{"formula": "In2GaNSb2", "sg": "P3m1", "case": "+3% biaxial strain in the (11-20) plane, other dimensions held", "xc": "r²SCAN", "mean distance to the nearest neighbour [Å]": 2.451, "shortest distance from Sb to its first shell of neighbours [Å]": 2.626, "longest distance from Sb to its first shell of neighbours [Å]": 2.975}
{"formula": "Bi1 I6 In1 Rb2", "sg": "#148", "case": "(11-20) biaxial strain, ε_∥ = -3.6%, ε_⊥ = 0", "xc": "GGA-PBEsol", "mean distance to the nearest neighbour [Å]": 3.160, "shortest distance from Rb to its first shell of neighbours [Å]": 3.592, "longest distance from Rb to its first shell of neighbours [Å]": 4.096}